Computed values

crystal; system; method; remark; adatom binding energy E_b, free-atom reference (positive = bound) [eV]
single Ru adatom on Si(100)-(2×1), with one NH2 and one H on each dimer, and every NH2 on the same side of the row; reacted surface configurations included; GGA-PBEsol; "the same calculation in r2SCAN+rVV10 missed its lab check; may include a change of the surface itself; an atom lies within the surface; it reacts with the surface, and a lower structure may well be missing"; 6.40
a single Mn adatom on bare TiN(111), ending in Ti; unreacted with the surface; r2SCAN+rVV10; "this method missed its lab check; the slab's magnetism may be an artefact"; 3.05
single Cu adatom on α-cristobalite SiO2(101) with 4.9 Cl per nm²; before reaction with the surface; r2SCAN+rVV10; this method missed its lab check; 0.30